Computed values

We ran r2SCAN+rVV10 on the (11-20) surface of LiCa2AsSe (P63/mmc) and found that its surface energy is 0.91 J/m2.
We ran DFT (r2SCAN) on Os4GeSi5 (P21212) and found that its density is 11.35 g/cm³, its energy above competing phases is 19 meV/atom and its cohesive energy is 6.30 eV/atom.
When NiFe2Si2O8 (P21/c) is calculated with r2SCAN+U, the theoretical band gap is 2.59 eV.
When molybdenum tetrasulfide (MoS4) (I4/mcm) is calculated with r2SCAN+rVV10, the net moment is 0.00 μB/atom.
We ran DFT (r2SCAN) on Be5CN2 (P6_3mc) and found that its density is 2.57 g/cm³, its energy above competing phases is 79 meV/atom and its cohesive energy is 5.30 eV/atom.
We ran DFT (r2SCAN) on ordered In0.25Al0.75N (Pmn2_1) and found that its energy of formation is -1.23 eV/atom.
When Ca3SbBO3 (P6_3/mmc) is calculated with r2SCANh, the theoretical band gap is 3.04 eV.
When Cu8TiTe4I4 (F-43m) is calculated with DFT-PBEsol, the shear modulus is 19 GPa and the Young's modulus is 52 GPa.
We ran DFT (r2SCAN) on NaLa3O5 (R-3m) and found that its net moment is 0.00 μB/atom.
When Ta9W (Cmmm) is calculated with r2SCAN+rVV10, the density is 16.69 g/cm³, the energy above competing phases is 46 meV/atom, the cohesive energy is 8.33 eV/atom and the states at Fermi level is 0.72 per eV per atom.
When a Mg atom occupying a Bi lattice site (Mg_Bi) in Sr3Bi2Se6 (R-3m) is calculated with r2SCAN+rVV10, against HSE06's band edges, the defect's deepest level, from the nearer band edge is 0.11 eV, the defect's donor level, below the conduction-band bottom is 1.13 eV and the Mg's acceptor level above the valence-band top is 0.11 eV.
We ran r2SCAN+U on Ce7Y2Pt2Pa2O24 (Immm) and found that its volume is 13.3 Å³/atom.